DFT results

SrAgCuSi [R3m], (11-20) surface, 8.4 Å film by GGA-PBEsol → work function φ 3.23 eV